monoclinic ZrO2 (space group P21/c), F on O's site next to Ti on Zr's site, charge +1, on the O site with 3 Zr at 2.05 to 2.16 Å, atom: F with 1 Ti at 2.14 Å, 2 Zr at 2.21 to 2.30 Å and 5 O at 2.48 to 2.75 Å, part of the defect by HSE06 ΔSCF on r²SCAN geometries (remark: such values missed their lab check, which had only other elements) => F 1s core-level binding energy shift relative to substitutional F on the O site in charge state +1 -0.47 eV
hydroxylated α-Al2O3(0001), with 15.3 bridging OH per nm², F atom (in F4W; bonded to W; one of 4 alike) of the adsorbed product of the step O-H* + O-WF5* → (O)2WF4* + HF (earlier: WF6 binds at O-H and loses F as HF), coverage 0.73 per nm² by r²SCAN ΔSCF on r²SCAN+rVV10 geometries (remark: not checked against measurements; the product may have lower forms) => F 1s core-electron binding energy shift (ΔCEBE) relative to F bound to W in an isolated WF6 molecule -4.55 eV, ΔBE_initial(F 1s) vs. F bonded to W in WF6(g) -3.36 eV, F 1s core-level shift minus its initial-state part, relative to F bonded to W in gas-phase WF6 -1.19 eV
4H-SiC, complex formed by interstitial C and F in an interstitial position, 4H polytype, charge -3, atom: F with 4 Si at 1.89 to 1.98 Å and 7 C at 2.30 to 2.43 Å, part of the defect by r²SCAN ΔSCF (remark: such values missed their lab check, which had only other elements) => F 1s core-level binding energy shift relative to substitutional F on the C site in charge state +1 -3.33 eV, F 1s initial-state CLS vs. F_C (q = +1) -3.32 eV, final-state component of the F 1s CLS (vs. F_C with q = +1) -0.01 eV
(2×1)-reconstructed Si(100) surface with one Si–NH2 and one Si–H per dimer, all Si–NH2 on the same side of the row, F atom (bonded to Si of the surface; one of 3 alike) of reacted ClF3 (split into Cl (on Si) and 3 × F (on Si)), surface coverage 0.85 nm⁻² by r²SCAN ΔSCF on r²SCAN+rVV10 geometries (remark: not checked against measurements; other products may be lower) => F 1s CLS relative to gas-phase ClF3 (F bonded to Cl, averaged over 3 atoms) -3.81 eV, initial-state F 1s core-level shift vs. F bonded to Cl in gas-phase ClF3, averaged over 3 such atoms -2.13 eV, final-state component of the F 1s core-level shift (CLS) vs. F bonded to Cl in gas-phase ClF3, mean of 3 such atoms -1.68 eV
bare RuAl(110), F atom (bonded to Al and 2 Ru of the surface) of reacted SF4 (split into FS (on Ru), F (on Al) and 2 × F (on Al and Ru)), coverage 1.00 per nm² by r²SCAN ΔSCF on r²SCAN+rVV10 geometries (remark: not checked against measurements; other products may be lower) => ΔEB(F 1s) + Φ(adsorbate-free surface), relative to the average over 4 F bonded to S in gaseous SF4 -4.97 eV, initial-state part of the F 1s shift (relative to F bonded to S in gaseous SF4, a mean over 4 such atoms, after adding the adsorbate-free surface's work function) -1.54 eV, final-state (screening) part of the F 1s shift (relative to F bonded to S in gaseous SF4, a mean over 4 such atoms, after adding the adsorbate-free surface's work function) -3.43 eV
bare amorphous InGaZnO4, F atom (bonded to 2 Zn of the surface) of reacted ClF3 (split into ClF2 (on In and O) and F (on Zn)), coverage 0.86 per nm² by PBEsol ΔSCF on r²SCAN+rVV10 geometries (remark: not checked against measurements; one small patch, and a learned potential made the glass; other products may be lower) => F 1s CLS relative to gas-phase ClF3 (F bonded to Cl, averaged over 3 atoms) -3.40 eV
HfZrO4 (space group Pc), F on O's site next to La on Hf's site, polar orthorhombic phase, Hf and Zr in alternate (001) planes, charge -2, on the O site with 2 Zr at 2.04 to 2.16 Å and 1 Hf at 2.13 Å, atom: F with 2 Zr at 2.17 Å, 1 La at 2.47 Å and 5 O at 2.57 to 2.77 Å, part of the defect by PBEsol ΔSCF on r²SCAN geometries (remark: such values missed their lab check, which had only other elements) => F 1s core-level binding energy shift relative to substitutional F on the O site in charge state +1 -0.64 eV
pristine (0001) facet of hexagonal-phase La2O3, F atom (bonded to 3 La of the surface; F-surface La 2.46 to 2.59 Å) of reacted XeF2 (split into Xe (on La) and 2 × F (on La)), surface coverage 0.83 nm⁻² by HSE06 ΔSCF on r²SCAN+rVV10 geometries (remark: not checked against measurements; other products may be lower; a little less sure, as it converged slowly) => F 1s core-electron binding energy shift (ΔCEBE) relative to F bound to Xe in an isolated XeF2 molecule -2.19 eV
aminated monoclinic HfO2(001), with 3.8 bridging NH2 and 3.8 bridging OH per nm², F atom (in C5HF6O2; bonded to C; one of 6 alike) of reacted hexafluoroacetylacetone (enol) (split into C5HF6O2 (on Hf) and H (on O)), coverage 0.95 per nm² by HSE06 ΔSCF on r²SCAN+rVV10 geometries (remark: not checked against measurements; the surface is metastable, as it has a lower form; other products may be lower) => F 1s binding energy shift with respect to F bonded to C in Hhfac vapor, average of 6 like atoms -1.71 eV
clean Cu(100) surface, F atom (bonded to 2 Cu of the surface; one of 2 alike) of reacted XeF2 (split into Xe (on Cu) and 2 × F (on Cu)), surface coverage 0.99 nm⁻² by RPBE ΔSCF on r²SCAN+rVV10 geometries (remark: not checked against measurements; other products may be lower) => ΔBE(F 1s) vs. F bonded to Xe in XeF2(g) (adsorbate-free surface work function Φ added) -4.04 eV